formula; space group; case; functional; result
AlN4Sc3; No. 47; -; AM05; volume per atom 10.5 Å^3/atom
ZrTi3Si4; Pm; -; DFT-PBE; "shortest Zr–X distance (X in the first shell) 2.639 angstrom; maximum distance from Zr to its first-shell neighbors 2.874 angstrom"
Sc2GaAlS6; Cm; -; optB88-vdW; computed smallest direct gap 0.826 eV
Al3As2Ga3N4; No. 25; +1% uniaxial strain parallel to [010]; DFT-r2SCAN; volume per atom 14.2 Å^3/atom